Calculated properties

formula	space group	case	theory	density of states within about 0.4 eV of the Fermi level [states/eV per atom]
PdTeSe	P3m1	neutral Pd interstitial, 27-atom cell	PBE	0.457